Simulation summary

Q: What does RPA@r2SCAN give for KAlSiO₄ (space group I-4)?
A: The energy of formation is -3.06 eV/atom.
Experiment gives KAlSiO4 (kaliophilite) a formation enthalpy of -2121.3 kJ/mol, or -3.1408 eV/atom (298 K).

Task: estimate the DFT (r2SCAN) result for Sc₂HfN (space group Immm).
Answer: energy of formation -1.02 eV/atom